According to r2SCAN+rVV10, the etch step (*Si)3SiF + HF(g) → (*Si)2SiF2 + *SiH (HF breaking the Si-Si back bond) on Si(111) with one F on each top Si atom (surface area of 1.15 nm² per cell) has a Si-F distance at the transition state (a bond that the reaction forms) of 1.83 Å, a Si-H distance at the transition state (a bond that the reaction forms) of 1.86 Å, a F-H distance at the transition state (a bond that the reaction breaks) of 1.09 Å, a Si-Si distance at the transition state (a bond that the reaction breaks) of 2.82 Å and a lower bound on the transition state's imaginary frequency of 673 cm-1.

At the r2SCAN+rVV10 level, the etch step (*O)Si(CH3)3 + HF(g) → (*O)SiF(CH3)2 + CH4(g) (HF replacing CH3) on α-cristobalite SiO$_2$(101) surface with 2.4 trimethylsiloxy groups/nm² and 2.4 OH/nm² (surface area of 1.63 nm² per cell) shows a Si-F distance at the transition state (a bond that the reaction forms) of 2.03 Å, a C-H distance at the transition state (a bond that the reaction forms) of 1.28 Å, a F-H distance at the transition state (a bond that the reaction breaks) of 1.25 Å, a Si-C distance at the transition state (a bond that the reaction breaks) of 2.15 Å and a lower bound on the transition state's imaginary frequency of 722 cm-1.